Simulation summary

compound & case & method & remark & result \\
\hline
amorphous Ga-Zn oxide (Ga:Zn = 1:5) & Zn atom (bonded to 4 O; 3.30 Å from the defect) at an O vacancy holding one H (charge -1; as H on metal; the missing O was bonded to 1 Ga and 3 Zn; nearest metals Zn at 1.4 Å, Zn at 1.9 Å, Zn at 2.0 Å, Ga at 2.3 Å and Zn at 3.3 Å) & DFT (r2SCAN) & such values missed their lab check; a learned potential made the glass; it may ionize in a larger cell; metals trap two of the electrons, and in HSE06 such forms are almost never as stable as charge +1 & ⁶⁷Zn quadrupolar coupling constant C_Q 19.7 MHz; quadrupole asymmetry parameter η 0.62 \\
a-InGaZnO4 obtained at a quenching rate of 270 K ps⁻¹ & Zn atom (bonded to 4 O; 3.15 Å from the defect) at interstitial H (charge +1; as a hydroxyl; nearest metals In at 2.7 Å, Zn at 2.8 Å, In at 2.8 Å, In at 3.1 Å and In at 3.1 Å) & DFT (r2SCAN) & such values missed their lab check; a learned potential made the glass; includes a lasting rearrangement of the glass & ⁶⁷Zn quadrupolar coupling constant C_Q 16.5 MHz; quadrupole asymmetry parameter η 0.67 \\
amorphous multicomponent oxide with In, Ga and Zn cations in a mole ratio of 2:1:3 & Zn atom (bonded to 4 O; 2.46 Å from the defect) at interstitial H (charge -1; as a hydroxyl; nearest metals Zn at 2.3 Å, Zn at 2.4 Å, Zn at 2.5 Å, In at 2.5 Å and Zn at 2.7 Å) & DFT (r2SCAN) & such values missed their lab check; a learned potential made the glass; it may ionize in a larger cell; metals trap two of the electrons, and in HSE06 such forms are almost never as stable as charge +1; includes a lasting rearrangement of the glass & ⁶⁷Zn quadrupolar coupling constant C_Q 38.6 MHz; quadrupole asymmetry parameter η 0.42 \\
indium zinc oxide (amorphous, 1 In per 3 Zn) & Zn atom (bonded to 4 O; 3.87 Å from the defect) at an O vacancy holding one H (charge +1; as H on metal; the missing O was bonded to 2 In and 2 Zn; nearest metals Zn at 1.8 Å, Zn at 2.3 Å, In at 2.5 Å, In at 2.6 Å and Zn at 2.8 Å) & DFT (r2SCAN) & such values missed their lab check; a learned potential made the glass & ⁶⁷Zn quadrupolar coupling constant C_Q 16.6 MHz; quadrupole asymmetry parameter η 0.61 \\
amorphous In-Ga-Zn oxide (In:Ga:Zn = 4:2:3) & Zn atom (bonded to 4 O; 2.64 Å from the defect) at interstitial H (charge +1; as a hydroxyl; nearest metals Zn at 2.4 Å, Zn at 2.5 Å, Zn at 2.6 Å, In at 2.8 Å and In at 3.6 Å) & DFT (r2SCAN) & such values missed their lab check; a learned potential made the glass; includes a lasting rearrangement of the glass & ⁶⁷Zn quadrupolar coupling constant C_Q 18.1 MHz; quadrupole asymmetry parameter η 0.40 \\
amorphous multicomponent oxide with In, Ga and Zn cations in a mole ratio of 2:2:1 & Zn atom (bonded to 4 O at 1.89 to 2.08 Å), defect-free, quenched sample 2 & LAK on r²SCAN geometries & such values missed their lab check; a learned potential made the glass & ⁶⁷Zn quadrupolar coupling constant C_Q 23.4 MHz \\
amorphous In-Ga-Zn oxide (In:Ga:Zn = 5:1:6) & Zn atom (bonded to 4 O; 2.48 Å from the defect) at interstitial H (charge +1; as a hydroxyl; nearest metals Zn at 2.4 Å, Zn at 2.5 Å, In at 2.5 Å, Zn at 2.5 Å and Ga at 2.6 Å) & DFT (r2SCAN) & such values missed their lab check; a learned potential made the glass & ⁶⁷Zn quadrupolar coupling constant C_Q 25.5 MHz; quadrupole asymmetry parameter η 0.39 \\
indium zinc oxide (amorphous, 2 In per 1 Zn) & Zn atom (bonded to 4 O at 1.89 to 2.12 Å), defect-free, quenched sample 2 & DFT (r2SCAN) & such values missed their lab check; a learned potential made the glass & ⁶⁷Zn quadrupolar coupling constant C_Q -21.0 MHz; quadrupole asymmetry parameter η 0.67 \\
amorphous multicomponent oxide with In, Ga and Zn cations in a mole ratio of 1:1:2 & Zn atom (bonded to 4 O; 2.77 Å from the defect) at an O vacancy holding one H (charge +1; as H on metal; the missing O was bonded to 2 In and 2 Zn; nearest metals In at 1.9 Å, Zn at 2.5 Å, In at 2.6 Å, Zn at 3.0 Å and Zn at 3.4 Å) & LAK on r²SCAN geometries & such values missed their lab check; a learned potential made the glass & ⁶⁷Zn quadrupolar coupling constant C_Q -32.5 MHz \\
amorphous In-Zn oxide (In:Zn = 1:5) & Zn atom (bonded to 4 O; 2.56 Å from the defect) at interstitial H (charge +1; as a hydroxyl; nearest metals Zn at 2.4 Å, Zn at 2.5 Å, Zn at 2.6 Å, Zn at 2.6 Å and Zn at 2.7 Å) & DFT (r2SCAN) & such values missed their lab check; a learned potential made the glass; includes a lasting rearrangement of the glass & ⁶⁷Zn quadrupolar coupling constant C_Q 28.9 MHz; quadrupole asymmetry parameter η 0.11 \\
amorphous multicomponent oxide with In, Ga and Zn cations in a mole ratio of 2:1:2 & Zn atom (bonded to 3 O and 1 H; to 4 O without the defect; 1.72 Å from the defect) at an O vacancy holding two H (charge 0; as two H on metals; the missing O was bonded to 1 In, 1 Ga and 2 Zn; nearest metals Zn at 2.0 Å, Zn at 2.0 Å, Ga at 2.5 Å, In at 2.8 Å and Zn at 3.1 Å) & HSE06 on r²SCAN geometries & such values missed their lab check; a learned potential made the glass; includes a lasting rearrangement of the glass & ⁶⁷Zn quadrupolar coupling constant C_Q -15.2 MHz \\
amorphous multicomponent oxide with In, Ga and Zn cations in a mole ratio of 1:3:2 & Zn atom (bonded to 4 O at 1.96 to 2.02 Å), defect-free, quenched sample 2 & r²SCAN with semicore states & such values missed their lab check; a learned potential made the glass & ⁶⁷Zn quadrupolar coupling constant C_Q 13.3 MHz \\
amorphous multicomponent oxide with In, Ga and Zn cations in a mole ratio of 1:3:6 & Zn atom (bonded to 4 O; to 5 O without the defect; 2.25 Å from the defect) at an O vacancy holding one H (charge +1; as H on metal; the missing O was bonded to 2 Ga and 1 Zn; nearest metals Ga at 1.8 Å, Zn at 2.3 Å, Ga at 2.3 Å, Zn at 3.1 Å and Ga at 3.1 Å) & DFT (r2SCAN) & such values missed their lab check; a learned potential made the glass & ⁶⁷Zn quadrupolar coupling constant C_Q 21.8 MHz; quadrupole asymmetry parameter η 0.45 \\
amorphous multicomponent oxide with In, Ga and Zn cations in a mole ratio of 4:1:1 & Zn atom (bonded to 5 O; to 4 O without the defect; 3.07 Å from the defect) at an O vacancy holding one H (charge -1; as H on metal; the missing O was bonded to 3 In and 1 Ga; nearest metals In at 1.6 Å, In at 1.7 Å, In at 2.5 Å, In at 3.3 Å and In at 3.4 Å) & DFT (r2SCAN) & such values missed their lab check; a learned potential made the glass; it may ionize in a larger cell; metals trap two of the electrons, and in HSE06 such forms are almost never as stable as charge +1 & ⁶⁷Zn quadrupolar coupling constant C_Q -26.4 MHz; quadrupole asymmetry parameter η 0.81 \\
gallium zinc oxide (amorphous, 1 Ga per 1 Zn) & Zn atom (bonded to 4 O; 3.77 Å from the defect) at an O vacancy (charge +2; the missing O was bonded to 1 Ga and 3 Zn; nearest metals Ga at 2.5 Å, Zn at 2.6 Å, Zn at 2.7 Å, Zn at 2.8 Å and Ga at 3.6 Å) & DFT (r2SCAN) & such values missed their lab check; a learned potential made the glass; includes a lasting rearrangement of the glass & ⁶⁷Zn quadrupolar coupling constant C_Q -31.8 MHz; quadrupole asymmetry parameter η 0.44 \\
gallium zinc oxide (amorphous, 1 Ga per 2 Zn) & Zn atom (bonded to 4 O; 3.98 Å from the defect) at interstitial H (charge -1; as H on metal; nearest metals Zn at 1.6 Å, Zn at 1.8 Å, Ga at 2.8 Å, Ga at 2.9 Å and Ga at 3.1 Å) & HSE06 on r²SCAN geometries & such values missed their lab check; a learned potential made the glass; usually not the lowest form at this charge & ⁶⁷Zn quadrupolar coupling constant C_Q 23.6 MHz \\
amorphous multicomponent oxide with In, Ga and Zn cations in a mole ratio of 1:2:1 & Zn atom (bonded to 4 O; 3.97 Å from the defect) at an O vacancy holding two H (charge 0; as two H on metals; the missing O was bonded to 1 In, 2 Ga and 1 Zn; nearest metals Ga at 1.8 Å, Ga at 2.1 Å, In at 2.1 Å, Zn at 2.6 Å and Zn at 3.6 Å) & DFT (r2SCAN) & such values missed their lab check; a learned potential made the glass & ⁶⁷Zn quadrupolar coupling constant C_Q 17.7 MHz; quadrupole asymmetry parameter η 0.40 \\
indium zinc oxide (amorphous, 1 In per 2 Zn) & Zn atom (bonded to 4 O; 2.61 Å from the defect) at interstitial H (charge +1; as a hydroxyl; nearest metals Zn at 2.4 Å, Zn at 2.6 Å, Zn at 2.6 Å, Zn at 2.6 Å and Zn at 2.7 Å) & DFT (r2SCAN) & such values missed their lab check; a learned potential made the glass; the structure isn't a minimum in HSE06 & ⁶⁷Zn quadrupolar coupling constant C_Q 31.2 MHz; quadrupole asymmetry parameter η 0.44 \\
amorphous multicomponent oxide with In, Ga and Zn cations in a mole ratio of 1:1:4 & Zn atom (with a share of the trapped electrons; neighbours O at 1.98, 2.00 and 2.02 Å; nearest metal Zn at 2.52 Å; 1.86 Å from the defect) at an O vacancy (charge 0; the missing O was bonded to 4 Zn; nearest metals Zn at 1.5 Å, Zn at 1.8 Å, Zn at 1.9 Å, Zn at 3.2 Å and Zn at 3.3 Å) & HSE06 on r²SCAN geometries & such values missed their lab check; a learned potential made the glass & ⁶⁷Zn quadrupolar coupling constant C_Q -8.5 MHz; quadrupole asymmetry parameter η 0.19 \\
amorphous In-Ga-Zn oxide (In:Ga:Zn = 3:1:2) & Zn atom (bonded to 6 O; 3.61 Å from the defect) at an O vacancy holding one H (charge +1; as H on metal; the missing O was bonded to 3 In; nearest metals In at 2.1 Å, In at 2.2 Å, In at 2.6 Å, Zn at 3.3 Å and Zn at 3.5 Å) & LAK on r²SCAN geometries & such values missed their lab check; a learned potential made the glass & ⁶⁷Zn quadrupolar coupling constant C_Q 14.9 MHz \\
indium zinc oxide (amorphous, 1 In per 1 Zn) & Zn atom (bonded to 4 O; 3.52 Å from the defect) at interstitial H (charge +1; as a hydroxyl; nearest metals In at 2.3 Å, Zn at 2.5 Å, In at 2.6 Å, In at 2.6 Å and In at 2.9 Å) & LAK on r²SCAN geometries & such values missed their lab check; a learned potential made the glass & ⁶⁷Zn quadrupolar coupling constant C_Q 18.0 MHz \\